ordered RuGe0.5Si0.5(001) slab [P21], slab thickness = 14.5 Å | DFT-PBE | specific surface energy: 2.09 J m-2
Ga3PAs2(100) slab [Imm2], slab thickness = 3.9 Å | DFT-PBEsol | specific surface energy: 0.60 J m-2
ThCr2Si2-type LaPd2As2(100) slab, slab thickness = 10.6 Å | SevenNet-0 (machine-learned potential) | specific surface energy: 0.61 J m-2
FeNiB2(010) slab [Pmn21], slab thickness = 10.4 Å | DFT-PBEsol (remark: doubtful: it includes the strain energy of another functional's geometry) | specific surface energy: 2.81 J m-2
monoclinic dicopper tin trisulfide(010) slab, slab thickness = 11.6 Å | PBE+D3(BJ) (remark: doubtful: it includes the strain energy of another functional's geometry) | specific surface energy: 0.66 J m-2
AgCuI2(11-20) slab [P3m1], slab thickness = 6.5 Å | MACE-MPA-0 (machine-learned potential) | specific surface energy: -0.01 J m-2
Ta3CN2(010) slab [Amm2], slab thickness = 13.7 Å | DFT-PBEsol | specific surface energy: 3.48 J m-2
ordered PtGe0.5Si0.5(010) slab [Pmc21], slab thickness = 6.0 Å | DFT-PBEsol | specific surface energy: 1.94 J m-2
PdZn [R-3m], (11-20) surface, 8.5 Å film | DFT-PBEsol (remark: doubtful: it includes the strain energy of another functional's geometry) | specific surface energy: 1.52 J m-2
Li3Al2GaO6(10-10) slab [P31m], slab thickness = 13.9 Å | PW91 (remark: doubtful: it includes the strain energy of another functional's geometry) | specific surface energy: 1.12 J m-2
ordered Ge0.5Si0.5O2(110) slab [C2221], slab thickness = 10.0 Å | DFT-PBEsol | specific surface energy: 0.99 J m-2
MgCd2SeTe2 [P3m1], (11-20) surface, 9.1 Å film | PET-MAD-S 1.6 (machine-learned potential) | specific surface energy: 0.30 J m-2